DFT results

r²SCAN+rVV10 predicts that tricarbonyl(trimethylenemethane)ruthenium adsorbed on a full inhibitor layer of 1,2-ethanedithiol (bound by ethanedithiol → C2H5S2* + ½ H2; 3.2 per nm²), less one molecule per cell, on bare Ru(0001) (1.57 nm² cell) (remark: the inhibitors move aside, over an unknown barrier) has a minimum interatomic distance between C of the adsorbed molecule and Ru of the substrate surface of 2.07 Å, a height of the precursor Ru atom above the topmost heavy atom of the undisturbed layer of -1.1 Å and a sum of the Bader net atomic charges over the adsorbed molecule of -1.70 e.